Simulation summary

At the HSE06-D3(BJ)//r²SCAN+rVV10 level, the etch step (*CH2)2(*O)SiF + H(g) → (*CH2)(*O)SiHF + *CH2• (H• breaking the Si-C back bond, from the Si side; CH2 in place of two of the site's O neighbours) on hydroxylated α-cristobalite SiO₂(101) surface with a single-silanol density of 4.9 OH/nm² (1.63 nm² cell) (remark: this method missed its lab check on barriers; semilocal DFT tends to lower or remove radicals' barriers) shows an activation energy E_a, referenced to the adsorbed state of 0.79 eV and a highest overall barrier between any state and a later state on the energy profile of 0.79 eV. At the RPBE//r²SCAN+rVV10 level, the etch step (*Ge)GeCl3 + H2O(g) → *GeH + GeCl3(OH)(g) (H2O breaking the last Ge-Ge back bond) on H/Ge(111) at a coverage of one H on every top-layer Ge atom (1.25 nm² cell) (remark: r2SCAN+rVV10 missed its lab check on barriers) shows a forward barrier from the adsorbed state of 2.04 eV, a transition-state energy minus the sum of the isolated reactant energies of 2.07 eV, a reverse activation energy relative to the adsorbed products of 1.64 eV and an overall reaction barrier, taken as the greatest climb from any state to a later one on the energy profile including desorption of 2.07 eV.